Computed values

hexagonal Hf (0001) with a hexagonal ZrB2 (0001) overlayer was studied in r2SCAN+rVV10, where its ideal work of separation equals 8.60 J/m^2, its minimum atom–atom distance between film and substrate equals 2.50 Å and its work function of ZrB2 minus that of Hf equals 1.55 eV.
Cmce Ba5Sb4(001) on P4/nmm BaHBr(001) was studied in r2SCAN+rVV10 with HSE06 band edges, where its ΔEv (Ba5Sb4 relative to BaHBr) equals 3.47 eV and its ΔEc (Ba5Sb4 relative to BaHBr) equals 0.101 eV.
Re on AlGaAs2(110) was studied in r2SCAN with HSE06 band edges (remark: this method failed a lab check: a barrier's change between two contacts on one III–V crystal; this method failed a lab check: a barrier's change between two nitrides or other such compounds on Si or Ge), where its ΦBn equals 0.606 eV and its ΦBp equals 1.13 eV.
Within r2SCAN, the (111) surface of Hf3ZnN (space group Pm-3m) is found to have a vacuum work function of 4.45 eV.